Simulation summary

* InGa3AsSb3 (space group Pmm2): HSE calculated VBM–CBM gap 0.48 eV